Simulation summary

Formula; Symmetry; System; Method; Remark; Result
Si dangling bond (backed by two Si and one O) with added NH2 near the interface of HfO2 on Si(001); -; 0.5 Å into the Si from interface 1, the upper (001) face of Si against HfO2; DFT-r2SCAN; "one site in one model; the site was built around H, so may be tight; a lower structure may be missing; not checked against measurements"; "binding energy of NH2 at the defect relative to a free NH2 radical (positive if bound), same charge 0 before and after 4.05 eV; binding energy (positive if bound) relative to a free NH2 radical (Fermi level at the VBM of Si) 4.05 eV; binding energy (positive if bound) relative to a free NH2 radical (Fermi level at mid-gap of Si) 4.05 eV; binding energy (positive if bound) relative to a free NH2 radical (Fermi level at the CBM of Si) 4.05 eV"
reaction CH2CH2OH* + O* → CHCH2OH* + OH* on the Ru(0001) surface; -; -; optB88-vdW//rev-vdW-DF2; the same calculation in rev-vdW-DF2 missed its lab check; activation barrier with respect to the separately adsorbed reactants 1.47 eV
dissociative ionization of gas-phase NbCl3 by electron impact to give NbCl2⁺ + Cl + 2e⁻; -; -; CCSD(T)//ωB97X-D3(BJ); not checked against measurements; Eth (thermochemical, 0 K) 12.38 eV
surface reaction SiClI2_ads → SiClI_ads + I_ads on NiSi(111), Ni/Si termination; -; -; rev-vdW-DF2; this method missed its lab check; activation energy from the adsorbed reactant 0.06 eV
interstitial H near the interface of amorphous HfO2 on amorphous In3GaZn2O8; -; 6.3 Å into the amorphous In3GaZn2O8 from interface 1, bonded to 1 O at charge +1, bonded to 2 In at charge -1; DFT-HSE06; "one site in one model; one charge is only metastable; the glass itself may hold the carrier; its depth differs with its charge; this method missed its lab check"; "E(+1/-1) − EV, with EV of amorphous In3GaZn2O8 3.20 eV; depth of the (+1/-1) defect level below the conduction band edge of amorphous In3GaZn2O8 -0.94 eV; E(+1/-1) − EV, with EV of amorphous HfO2 3.37 eV; depth of the (+1/-1) defect level below the conduction band edge of amorphous HfO2 2.19 eV"
gas-phase dissociative ionization e⁻ + PEt3 → PEt2 + C2H5⁺ + 2 e⁻; -; -; r2SCAN-D4//ωB97X-D3(BJ); not checked against measurements; Eth (thermochemical, 0 K) 10.96 eV
gas-phase reaction [ZnClBr]2 → 2 ZnClBr; -; -; a collision-limit estimate on CCSD(T)//PBE0-D3(BJ); not checked against measurements; "upper-bound log10 k(p→∞) at 200 °C, with k in s⁻¹ 7.2; upper-bound log10 k(p→∞) at 300 °C, with k in s⁻¹ 9.0; upper-bound log10 k(p→∞) at 400 °C, with k in s⁻¹ 10.2"
methylated amorphous SiO2 with 2.8 × 10¹⁴ Si-CH3/cm² and 1.4 × 10¹⁴ OH/cm² (SiOCH model); -; GeCl4 adsorbed, 1.45 nm² cell; transition-state theory on HSE06-D3(BJ)//r2SCAN+rVV10; "not checked against measurements; one patch of a glass that a learned potential made; the slab may have a lower form"; "Arrhenius activation energy for molecular desorption (250 °C) 0.49 eV; log10 of the rate coefficient for molecular desorption in s⁻¹ at 150 °C 9.9; log10 of the rate coefficient for molecular desorption in s⁻¹ at 250 °C 11.1; log10 of the rate coefficient for molecular desorption in s⁻¹ at 350 °C 11.8; log10 of the rate coefficient for molecular desorption in s⁻¹ at 450 °C 12.3"
bare Cu(111) surface; -; "reaction HfCp(NMe2)3 → Hf(C5H5)(NMe2)2* + NMe2* (HfCp(NMe2)3 = (cyclopentadienyl)tris(dimethylamido)hafnium) at a full inhibitor layer of 2,2,6,6-tetramethyl-3,5-heptanedione (enol) (bound by Hthd → C11H19O2* + ½ H2; 1.3 per nm²), 1.48 nm² cell, gas at 10 Pa"; transition-state theory on r2SCAN+rVV10; "not checked against measurements; an unconfirmed saddle; the inhibitors move aside, over an unknown barrier; the product can fall back, so it assumes a further step that takes 1 s; with estimated vibrations"; "lg(r_net / s⁻¹) per site, competing pathways excluded, T = 150 °C -27.7; lg(r_net / s⁻¹) per site, competing pathways excluded, T = 250 °C -25.7; lg(r_net / s⁻¹) per site, competing pathways excluded, T = 350 °C -24.3"
amorphous 2:3:1 indium-gallium-zinc oxide; -; "O atom (bonded to 1 In, 2 Ga and 1 Zn; 2.68 Å from the defect) at interstitial H (charge -1; as a hydroxyl; nearest metals Zn at 2.5 Å, Ga at 2.6 Å, In at 2.8 Å, In at 2.9 Å and In at 3.0 Å)"; HSE06 on r2SCAN geometries; "such values missed their lab check; a learned potential made the glass; metals trap two of the electrons, and in HSE06 such forms are almost never as stable as charge +1; includes a lasting rearrangement of the glass"; ¹⁷O QCC (C_Q) -2.14 MHz
amorphous 4:2:3 indium-gallium-zinc oxide; -; Ga atom (bonded to 4 O at 1.84 to 1.90 Å), defect-free, quenched sample 3; r2SCAN with semicore states; "such values missed their lab check; a learned potential made the glass"; ⁷¹Ga quadrupolar coupling constant C_Q -23.4 MHz
amorphous InGaZnO4 with a low mass density of 4.75 g cm⁻³; -; "O atom (bonded to 1 In, 1 Ga and 2 Zn; 3.20 Å from the defect) at interstitial H (charge -1; as H on metal; nearest metals Ga at 1.6 Å, In at 2.9 Å, Zn at 2.9 Å, In at 3.1 Å and Zn at 3.1 Å)"; DFT-r2SCAN; "such values missed their lab check; a learned potential made the glass; the structure isn't a minimum in HSE06; usually not the lowest form at this charge; includes a lasting rearrangement of the glass"; "¹⁷O QCC (C_Q) -2.79 MHz; ηQ 0.36"
bare Mo(110) surface; -; "MoO2Cl2 adsorbed on a full inhibitor layer of butylphosphonic acid (bound by BuPO3H2 → PC4H10O3* + ½ H2; 5.9 per nm²), less one molecule per cell,, 1.54 nm² cell, gas at 10 Pa"; transition-state theory on r2SCAN+rVV10; "not checked against measurements; the adsorbed precursor has a lower state, perhaps behind a barrier; the adsorbed precursor is ionized, so this holds only at about one per cell; the reference layer relaxed to a lower form; with estimated vibrations"; log₁₀ of the equilibrium fractional surface coverage of the undissociated molecule at 400 °C, reactions excluded -4.6
gas-phase reaction SEt2 → SHEt + C2H4; -; -; PBE0-D3(BJ); not checked against measurements; "ΔrH(298 K) 106.6 kJ/mol; molar reaction entropy Δ_rS_m at 298 K and 1 bar 165 J/(mol K)"
thermal ALD of IrAl on Al/Ir-terminated IrAl(110) from Ir(CH2CHCH2)(CO)3, then AlH3(N(CH3)3); -; doses: 10 Pa for 2 s then 100 Pa for 10 s, with 5 s purges; a mean-field microkinetic model on r2SCAN+rVV10//rev-vdW-DF2 (worse than guessing on published processes); "this model missed its lab check; growth from the precursor alone may be false; the model has no sink for the precursor's carbon, so any that stays limits growth; the cycles deposit an excess of the co-reactant's metal, off the film's composition, with solid C favoured; the co-reactant alone keeps depositing its own metal"; "net number of Al atoms deposited per unit area per cycle at 300 °C 790 atoms/nm²; net number of Ir atoms deposited per unit area per cycle at 300 °C 2.5 atoms/nm²"
H-saturated Si(110) (one H bonded to each top Si atom) after 6.4 H per nm² has been adsorbed; -; removal of one surface atom as SiH2(g), 1.25 nm² cell; RPBE//r2SCAN+rVV10; "not checked against measurements; a rebuilt layer, which a real surface needn't reach; an upper bound"; ΔE_rem (minimum over sites found, any ligands supplied by the surface) 2.33 eV
bare Pt(111); -; reaction Hf(NMe2)4 → Hf(NMe2)3* + NMe2* (Hf(NMe2)4 = tetrakis(dimethylamido)hafnium), 1.07 nm² cell; optB88-vdW//r2SCAN+rVV10; "r2SCAN+rVV10 missed its lab check on barriers; a higher saddle may lie on the way; crowded by its periodic images; its electronic state is in doubt"; "reaction barrier from the adsorbed state 1.00 eV; energy of the transition state with respect to the separated reactants -2.66 eV"
reaction Ni(tmeda)* → Ni* + tmeda* on Ni(111); -; tmeda: tetramethylethylenediamine; r2SCAN+rVV10//rev-vdW-DF2; this method puts whole depositions too far uphill; reaction energy for separately adsorbed reactants and products 0.90 eV
non-crystalline Ga-Zn oxide of metal composition Ga:Zn = 5:1; -; "Ga atom (with a share of the trapped electrons; neighbours O at 1.87, 1.91 and 1.97 Å; nearest metal Ga at 2.43 Å; 1.85 Å from the defect) at an O vacancy holding one H (charge -1; as H on metal; the missing O was bonded to 3 Ga; nearest metals Ga at 1.6 Å, Ga at 1.8 Å, Ga at 2.1 Å, Ga at 3.4 Å and Ga at 3.4 Å)"; DFT-r2SCAN; "such values missed their lab check; a learned potential made the glass; metals trap two of the electrons, and in HSE06 such forms are almost never as stable as charge +1"; "⁷¹Ga quadrupolar coupling constant C_Q -30.6 MHz; ηQ 0.40"
gas-phase dissociative electron attachment e⁻ + Ti(OMe)2 → Ti(OMe)⁻ + OCH3; -; -; ωB97M-V//ωB97X-D3(BJ); not checked against measurements; Eth (thermochemical, 0 K) 4.10 eV
titanium boride Ti3B4; Immm, No. 71; r2SCAN structure, axes a < b < c; LAK + Boltzmann transport with a constant mean free path; "the same calculation in r2SCAN missed its lab check; so anisotropic that a polycrystal's value can lie far from the mean"; "apparent Hall density at T = 295 K based on the magnitude of the average RH 4.53 ×10²² cm⁻³; μH(295 K) per nm of mean free path 0.969 cm²/Vs"
the gas-phase reaction Ta(CH2Ph)Cl4 → TaCl4 + CH2Ph; -; -; a collision-limit estimate on r2SCAN-D4//PBE0-D3(BJ); not checked against measurements; "upper-bound log10 k(p→∞) at 200 °C, with k in s⁻¹ 0.8; upper-bound log10 k(p→∞) at 300 °C, with k in s⁻¹ 4.2; upper-bound log10 k(p→∞) at 400 °C, with k in s⁻¹ 6.5"
Rh(CH2CHCH2)(CO)2* → Rh(CO)2* + CH2CHCH2* on Rh(211); -; -; rev-vdW-DF2; "this method missed its lab check; an earlier saddle may be higher"; "activation energy from the adsorbed reactant 0.04 eV; transition-state level on the energy profile, with the gas-phase reactant as zero -4.26 eV"
Cu3Au-type VIr3; -; averaged over orientations, single crystal with fully diffuse surfaces; r2SCAN + a Boltzmann size-effect model; "not checked against measurements; its bulk resistivity comes from a calculation that missed its lab check"; "295 K resistivity of a square nanowire, 5 nm × 5 nm cross-section 32.1 μΩ cm; 295 K resistivity of a square nanowire, 10 nm × 10 nm cross-section 21.5 μΩ cm; 295 K resistivity of a square nanowire, 20 nm × 20 nm cross-section 16.0 μΩ cm; 295 K resistivity of a square nanowire, 50 nm × 50 nm cross-section 12.8 μΩ cm"
clean InN(10-10); -; "reaction NH3(g) → NH2* + H* (dissociative adsorption; NH2 goes to the In atom and H to the N atom) at two bonded surface atoms (bare In and bare N), 1.61 nm² cell"; RPBE//r2SCAN+rVV10; not checked against measurements; "precursor-state adsorption energy before reaction (negative = bound) -0.90 eV; energy of the product relative to the separated reactants -1.67 eV"
Si0.5Ge0.5(100)-(2×1) with one H per dimer atom; -; etch step (*Ge)2(*SiH)GeH + HCl(g) → (*Ge)2GeHCl + *SiH2 (HCl breaking the Ge-Si dimer bond), 1.22 nm² cell; r2SCAN+rVV10; one random arrangement of the alloy; "zero-point correction to the activation barrier from the adsorbed state -0.05 eV; ZPVE correction to the saddle-point energy relative to isolated reactants -0.03 eV; ZPE correction to the adsorption energy before reaction 0.01 eV; ZPE(product) − ZPE(separated reactants) 0.06 eV"
Hf substituting for one Si atom in the outermost atomic layer of Si-terminated Mo3Si(110); -; -; rev-vdW-DF2; this method missed its lab check on pure metals; "E_f(Hf_Si) with respect to solid Hf and Si 1.47 eV; E_seg (vs. equivalent site 3.2 Å deep, negative when this site is preferred) -0.30 eV"
gas-phase dissociative electron attachment e⁻ + SnCl3(dmae) → SnCl3 + dmae⁻; -; dmae: 2-dimethylaminoethoxo; B2GP-PLYP-D3(BJ)//ωB97X-D3(BJ); not checked against measurements; Eth (thermochemical, 0 K) 2.07 eV
reaction of HF with the Si native oxide cluster model Si(OSiH3)2(SiH3)-H in water, breaking the Si–H bond; -; 3 further explicit waters, etchant at 1 mol/L, associative path; LC-ωPBE-D3(BJ)/SMD//B3LYP-D4; this method missed its lab check; "free energy of the pre-reaction complex with respect to the isolated reactants at 25 °C 32.6 kJ/mol; G(TS1) − ΣG(isolated reactants) at 25 °C (Si–F bond formation and 2 H transfers) 51.3 kJ/mol; Gibbs free energy of the intermediate (adduct) relative to the separated reactants at 25 °C 49.7 kJ/mol; Gibbs free energy of TS2 (Si–H bond cleavage with H transfer) relative to the separated reactants at 25 °C 83.3 kJ/mol; free energy of the product complex with respect to the isolated reactants at 25 °C -65.7 kJ/mol"
first transition state in the aqueous oxidation of the In-P bond of In(OH)2(H2O)-PH2 (a cluster model of InP) by H2O2 with H3O⁺; -; "3 further explicit waters, etchant at 1 mol/L, its parts already together, multistep oxidation; at this point: P-O forms, O-O breaks and 2 H transfers"; ωB97M-V/SMD//B3LYP-D4; probably too high, as this functional overestimates saddles with a long O-O bond; "Wiberg bond index of the In–P bond to the leaving group 0.83; intrinsic atomic orbital (IAO) charge on the In center 1.41 e; IAO-derived partial atomic charge on the P being displaced -0.07 e"
substitutional Cu at a top-layer Al site of the Al/Ni-terminated NiAl(110) surface; -; -; r2SCAN+rVV10 on rescaled rev-vdW-DF2 geometries; the same calculation in rev-vdW-DF2 missed its lab check on pure metals; "E_f(Cu_Al) with respect to solid Cu and Al 1.50 eV; E_seg (vs. equivalent site 4.2 Å deep, negative when this site is preferred) 0.30 eV"
orthorhombic-phase (100) Hf0.5Zr0.5O2 on top of a-SiO2; -; "O atom (bonded to 2 Zr at 2.01 to 2.20 Å and 1 Hf at 2.11 Å; 3.0 Å from the defect's centre; 1.8 Å into the orthorhombic Hf0.5Zr0.5O2 from the interface) at an O vacancy (charge -1; spin moment 1 μB; 0.3 Å into the orthorhombic Hf0.5Zr0.5O2 from the interface) in a stack"; HSE06 ΔSCF; "atoms' shifts narrowly missed their lab check; one small model of the interface; the alloy is an ordered stand-in; the mean of any spin-split line"; core-level O 1s binding-energy shift (relative to the mean line inside the orthorhombic Hf0.5Zr0.5O2 without the defect) -0.32 eV